Computed values

crystal; space group; functional; result
CoIrSi; Pnma; r2SCAN; "sizes of spin moments (with spin-orbit coupling, Co) 1.44 μB; net spin moment (with spin-orbit coupling) 1.37 μB per formula unit"
Am₂CrGa₆; Fm3̄m; r2SCAN; "sizes of spin moments (with spin-orbit coupling, Am) 6.15 μB; sizes of spin moments (with spin-orbit coupling, Cr) 3.18 μB; net spin moment (with spin-orbit coupling) 9.69 μB per formula unit"
K₄Ce₃AcSe₈; R3̄m; r2SCAN+rVV10; "sizes of spin moments (with spin-orbit coupling, Ce) 1.00 μB; net spin moment (with spin-orbit coupling) 0.99 μB per formula unit"
Ba2NpMoO6; I4/m; r2SCAN+U; "sizes of spin moments (with spin-orbit coupling, Np) 1.62 μB; sizes of spin moments (with spin-orbit coupling, Mo) 1.66 μB"
Fr₂NaFeF₆; Fm3̄m; r2SCAN+U; sizes of spin moments (with spin-orbit coupling, Fe) 4.10 μB
Ni₃Ir; C2/m; r2SCAN; "sizes of spin moments (with spin-orbit coupling, Ir) 0.51 μB; net spin moment (with spin-orbit coupling) 2.62 μB per formula unit"
K₄La₃PuO₈; R3̄m; r2SCAN; "sizes of spin moments (with spin-orbit coupling, Pu) 4.23 μB; net spin moment (with spin-orbit coupling) 4.85 μB per formula unit"
Hf₃CoAl₃Si₂; P6̄2m; r2SCAN; "sizes of spin moments (with spin-orbit coupling, Co) 0.78 μB; net spin moment (with spin-orbit coupling) 1.14 μB per formula unit"
Ra₂ScOsO₆; Fm3̄m; r2SCAN; sizes of spin moments (with spin-orbit coupling, Os) 1.27 μB
SrU(BO₃)₂; R3̄; r2SCAN+U; "sizes of spin moments (with spin-orbit coupling, U) 1.62 μB; net spin moment (with spin-orbit coupling) 1.91 μB per formula unit"
CePtSn; P6̄2m; r2SCAN; "sizes of spin moments (with spin-orbit coupling, Ce) 0.99 μB; net spin moment (with spin-orbit coupling) 1.10 μB per formula unit"
RbCuUS3; Cmcm; r2SCAN; "sizes of spin moments (with spin-orbit coupling, U) 1.81 μB; net spin moment (with spin-orbit coupling) 1.89 μB per formula unit"